With PBE, we obtain for rhombohedral WTa3C4 (R-3m) (at 10 GPa) a density of states within about 0.2 eV of the Fermi energy of 0.327 states/eV per atom.
Calculations on rutile TaO2 (P42/mnm) with r²SCAN yield a density of states within about 0.2 eV of the Fermi energy of 0.371 states/eV per atom.
With PBEsol, we obtain for an isolated sheet of SnTiS2Se2 a density of states within about 0.2 eV of the Fermi energy of 0.154 states/eV per atom.
With PBE, we obtain for trigonal GeHfCSn (P3m1) a density of states within about 0.2 eV of the Fermi energy of 0.498 states/eV per atom.
With PBEsol, we obtain for tetragonal Pd2SrAs2 (I4/mmm) (+3% biaxial strain in the (001) plane, other dimensions held) (remark: doubtful: the k-mesh, or the interpolation on it, may be too coarse) a density of states within about 0.2 eV of the Fermi energy of 0.408 states/eV per atom.
Calculations on WC-type NbN with revTPSS yield a density of states within about 0.2 eV of the Fermi energy of 0.101 states/eV per atom and an E − EWZ of -513.6 meV/atom.
Calculations on MnCo7 (Cmm2) (+1% uniaxial strain along [100]) with PBE yield a density of states within about 0.2 eV of the Fermi energy of 1.184 states/eV per atom, a spin polarization around the Fermi energy of -30.29 %, a largest single-site spin moment (m_max) of 2.702 μ_B, an E_strain of 0.773 meV/atom and an applied uniaxial stress (σ > 0 for tension) of 2.050 GPa.
Calculations on CaCu5-type Cu5Y (P6/mmm) (-1.5% biaxial strain in the (0001) plane, other dimensions held) with LDA (remark: doubtful: the average over energy may be far from the value at the Fermi level itself, and can even change the other way) yield a density of states within about 0.2 eV of the Fermi energy of 0.530 states/eV per atom.
Calculations on tetragonal MoVSe5 (I4mm) with MS2 yield a density of states within about 0.2 eV of the Fermi energy of 0.664 states/eV per atom.
With LDA, we obtain for an isolated sheet of VHfTe4 a density of states within about 0.2 eV of the Fermi energy of 0.566 states/eV per atom, a spin polarization around the Fermi energy of 55.42 % and a largest single-site spin moment (m_max) of 1.496 μ_B.
With rVV10, we obtain for orthorhombic NbScY2 (Pmm2) a density of states within about 0.2 eV of the Fermi energy of 1.189 states/eV per atom and an average Fermi velocity of 2.371 10⁵ m/s.
Calculations on monoclinic Ir5Ru (C2/m) (-3.6% uniaxial strain along [001]) with rVV10 yield a density of states within about 0.2 eV of the Fermi energy of 0.833 states/eV per atom.
Calculations on monoclinic MnVTa2 (P2/m) with SCAN yield a density of states within about 0.2 eV of the Fermi energy of 0.928 states/eV per atom and an average Fermi velocity of 3.925 10⁵ m/s.
Calculations on hexagonal TiAlGeN (P-6m2) (at 1.5 GPa) with rev-vdW-DF2 (remark: doubtful) yield a density of states within about 0.2 eV of the Fermi energy of 0.325 states/eV per atom.
With optB88-vdW, we obtain for cubic Bi2Sn3 (Pn-3m) (remark: doubtful) a density of states within about 0.2 eV of the Fermi energy of 0.356 states/eV per atom.
Calculations on trigonal CuCoW (P3_112) (on the lattice of WCoAl) with PBEsol yield a density of states within about 0.2 eV of the Fermi energy of 1.007 states/eV per atom.
With r²SCAN+SOC, we obtain for AuGaTe2 (P-3m1) a density of states within about 0.2 eV of the Fermi energy of 0.433 states/eV per atom and an average Fermi velocity of 6.903 10⁵ m/s.
Calculations on cubic Sc3HfN4 (Pm-3m) (+3% uniaxial strain along [001]) with revPBE yield a density of states within about 0.2 eV of the Fermi energy of 0.152 states/eV per atom, an E_strain of 10.33 meV/atom and an applied uniaxial stress (σ > 0 for tension) of 9.319 GPa.
Calculations on orthorhombic NbTaO4 (Cmmm) (at 6 GPa) with r²SCAN+rVV10 yield a density of states within about 0.2 eV of the Fermi energy of 0.419 states/eV per atom.
Calculations on orthorhombic W3TaC2N2 (Pmm2) (+2% biaxial strain in the (001) plane, other dimensions held) with PBEsol yield a density of states within about 0.2 eV of the Fermi energy of 0.226 states/eV per atom, an E_strain of 24.79 meV/atom and a half-trace of the in-plane stress tensor (compression negative) of 18.56 GPa.
With PBEsol, we obtain for tetragonal Tc2ThSi2 (I4/mmm) (+0.8% biaxial strain in the (001) plane) a density of states within about 0.2 eV of the Fermi energy of 0.954 states/eV per atom and a half-trace of the in-plane stress tensor (compression negative) of 0.882 GPa.
With PBEsol, we obtain for orthorhombic Cr2YB6 (Immm) a density of states within about 0.2 eV of the Fermi energy of 0.422 states/eV per atom.
With PBE, we obtain for monoclinic SnCuAg2 (P2_1/m) (+3% biaxial strain in the (001) plane, other dimensions held) a density of states within about 0.2 eV of the Fermi energy of 0.265 states/eV per atom.
With LDA, we obtain for monoclinic Bi2Sc2As3I3 (C2/m) a density of states within about 0.2 eV of the Fermi energy of 0.173 states/eV per atom.